| crystal | space group | system | method | calculated VBM–CBM gap [eV] |
|---|---|---|---|---|
| Ni2ScSi2 | I4/mmm, #139 | in the unit cell of EuNi2Si2 | HSE12s | 0.0 |